We ran HSE06+D3 on an atomically thin sheet of YHBrI in P-3m1, trigonal (1 layer thick) and found that its calculated bandgap is 4.42 eV.
We ran r²SCAN on the (010) surface of SrAu2SnSe4 in I222 (11.8 Å film) and found that its specific surface energy is 0.35 J/m2.
When Zn4Pd5Pt4 in I4/m, tetragonal is calculated with PBEsol, the V/N is 14.2 Å3/atom.
When Ir2Lu5 in C2/c, monoclinic is calculated with MACE-MPA-0 (machine-learned potential), the heat of formation is -0.74 eV/atom.
When a P-on-S substitution in CdHgSTe in R3m, rhombohedral (1/7 substitution) is calculated with rMS-RPBEl, the calculated ε(lowest unoccupied) − ε(highest occupied) is 0.000 eV.
We ran v2-sregTM on a neutral Ta vacancy in Ga2Pd9Ta in P4/mmm, tetragonal (cell size N_atoms = 48) (remark: doubtful) and found that its DOS within ~0.4 eV of E_F is 0.612 states/eV per atom.
We ran N12-SX on the (010) face of Zn3CdS3Se in Cm, monoclinic (5.9 Å slab) and found that its calculated direct band gap is 3.474 eV.
When the (11-20) face of InAu3Sc4 in R-3m, rhombohedral (12.0 Å slab) is calculated with HSE06, the calculated bandgap is 0.00 eV.